DFT results

Calculations on an In atom (bonded to 5 O at 2.07 to 2.20 Å) in amorphous indium gallium zinc oxide with an atomic ratio of In:Ga:Zn = 2:1:2 (melt-quench model no. 4, without defects) with r2SCAN with semicore states (remark: such values missed their lab check, which had only other elements; a learned potential made the glass) yield a ¹¹⁵In C_Q of -156 MHz. With r2SCAN, we obtain for a Zn atom (bonded to 5 O; 3.06 Å from the defect) at interstitial H (charge -1; as H on metal; nearest metals Ga at 1.6 Å, Ga at 2.3 Å, Zn at 2.6 Å, Zn at 3.1 Å and Zn at 3.3 Å) in amorphous indium gallium zinc oxide with an atomic ratio of In:Ga:Zn = 1:3:6 (remark: such values missed their lab check; a learned potential made the glass; usually not the lowest form at this charge) a ⁶⁷Zn quadrupolar coupling constant C_Q of 20.8 MHz and an asymmetry parameter η of the electric field gradient tensor of 0.27.